Calculated properties

rev-vdW-DF2//r²SCAN+rVV10 gives the reaction O-H* + Ru(tmm)(CO)3 → O-Ru(CO)3(tmm·H)* (Ru(tmm)(CO)3 = tricarbonyl(trimethylenemethane)ruthenium) at a full inhibitor layer of butanethiol (bound by BuSH + OH* → C4H9S* + H2O; 3.3 per nm²) on amorphous HfO2 with 6.7 OH per nm² (1.19 nm² cell) (remark: not checked against measurements; from a constrained structure, not a true saddle; one patch of a glass that a learned potential made; the true top may be higher) a transition-state energy (relative to the separated reactants) of 1.99 eV, an activation barrier (from the adsorbed state) of 2.53 eV and a shift of the transition-state energy by the inhibitor (inhibited less uninhibited surface, each at its best site) of 1.45 eV. r²SCAN gives an O atom (bonded to 1 In, 1 Ga and 2 Zn; 3.53 Å from the defect) at interstitial H (charge +1; as a hydroxyl; nearest metals In at 2.4 Å, In at 2.6 Å, Zn at 2.8 Å, Zn at 2.8 Å and Ga at 2.8 Å) in amorphous InGaZnO4 (cooled at 270 K/ps) (remark: such values missed their lab check; a learned potential made the glass) a quadrupole coupling C_Q of ¹⁷O of -2.49 MHz and a field-gradient asymmetry η of 0.41. r²SCAN+rVV10 gives the reaction GeH3Cl(g) → GeH3* + Cl* (dissociative adsorption; the two halves go to facing atoms of two dimer rows) at whichever two nearby dimer atoms give the lowest path (bare Si and bare Si) on clean Si(001)-2x1 (in-plane supercell area 2.36 nm²) a zero-point correction to the adsorption energy before reaction of 0.02 eV. r²SCAN gives F on O's site next to Hf on Si's site in alpha-quartz SiO2 (space group P3221) (charge -1) a Bader charge of Si (one atom 2.3 Å from the defect's centre) of 1.96 e, a Bader charge of O (one atom 2.3 Å from the defect's centre) of -1.45 e, a Bader charge of O (one atom 2.4 Å from the defect's centre) of -1.45 e, a Bader charge of O (one atom 2.8 Å from the defect's centre) of -1.49 e, a Bader charge of O (one atom 3.1 Å from the defect's centre) of -1.63 e and a Bader charge of O (one atom 3.2 Å from the defect's centre) of -1.61 e.